First-principles data

Compound	System	Functional	Remark	Adsorption energy with surface reaction, referenced to the gas-phase molecule (exothermic negative) [eV]
SnCl4 adsorbed on bare Si(100), with buckled dimers (p(2×2))	coverage 0.85 per nm², reacted: split into SnCl2 (on Si) and 2 × Cl (on Si), 2 Sn-Cl bonds opened	HSE06-D3//r²SCAN+rVV10	the same calculation in r2SCAN+rVV10 missed its lab check; other products may be lower	-5.47
HF adsorbed on amorphous HfO2 with 6.7 OH per nm²	coverage 0.84 per nm², reacted: split into F (on Hf) and H (on O), 1 F-H bond opened	ωB97M-V//r²SCAN+rVV10	not checked against measurements; one small patch, and a learned potential made the glass; other products may be lower	-1.49